Calculated properties

YbTl3 [Pm-3m, cubic] / r2SCAN / 5d orbital population per Yb atom (occupied states): 1.8 / occupied Yb 5d band centre relative to EF: -3.58 eV / 4f orbital population per Yb atom (occupied states): 13.8 / occupied Yb 4f band centre relative to EF: -0.45 eV / 6s orbital population per Tl atom (occupied states): 1.3 / occupied Tl 6s band centre relative to EF: -6.26 eV
Y5Ir2Ge [I4/mcm, tetragonal] / r2SCAN / Im ε_inter at ħω = 0.5 eV: 66 / Im ε_inter at ħω = 0.75 eV: 43 / Im ε_inter at ħω = 1 eV: 28 / Im ε_inter at ħω = 1.25 eV: 23 / Im ε_inter at ħω = 1.5 eV: 23 / Im ε_inter at ħω = 2 eV: 19
Y2Ni5Zn5 [Pmmm, orthorhombic] / r2SCAN / R at λ = 450 nm: 47 % / R at λ = 550 nm: 52 % / R at λ = 633 nm: 59 % / R at λ = 650 nm: 61 %
C22H26Cd2N8O18 [P-1, triclinic] / r2SCAN+rVV10 / calculated energy gap: 2.5 eV